Simulation summary

AlIn2N3 (Cmc21), copper interstitial (Cu_i); DFT-r2SCAN (remark: may include the filling of a band); binding energy of one added Cu atom -3.56 eV